GGA-PBEsol predicts that a 2D sheet of GeSc2Te4 has an E_vac − E_CBM of 4.56 eV.
GGA-PBEsol gives a 2D sheet of SnBiSbTe4 (uniaxially strained in-plane by +2%, normal to a shortest lattice vector) an E_vac − E_CBM of 4.51 eV.